At the HSE06+MBD (on r2SCAN+rVV10's structures) level, monoclinic C₅H₄ (P2₁/m, No. 11) (scheme: MBD, parts: chains) shows a binding energy of chains in HSE06+MBD of 298 meV/Å.